Computed values

## reaction Rh(C2H4)2(Cp)* → Rh(cyclo[CCHCHCHCH])(C2H4)2* + H* on Rh(111) precovered with 3.8 NH per nm², in-plane cell area 1.57 nm²
harmonic transition-state theory on rev-vdW-DF2 results
remark: this method missed its lab check on clean surfaces' barriers; any barrier to entering the layer is left out; may be too fast, as any rise to the separated fragments isn't counted
log10 of the reactive sticking probability at 300 °C, assuming no blocking by the layer: -1.0

## underdense amorphous InGaZnO4 of density 5.24 g/cm³, O atom (bonded to 2 In and 1 Ga; 2.18 Å from the defect) at an O vacancy (charge 0; the missing O was bonded to 1 In, 1 Ga and 1 Zn; nearest metals Ga at 1.4 Å, Zn at 1.8 Å, In at 2.2 Å, Zn at 3.0 Å and In at 3.5 Å)
r2SCAN meta-GGA results
remark: not checked against measurements; a learned potential made the glass; with the core hole its sign may differ
O 1s binding energy shift in the initial-state approximation, relative to the O mean in the pristine film: 0.03 eV
initial-state O 1s core-level binding energy shift relative to the same atom in the defect-free structure: 0.10 eV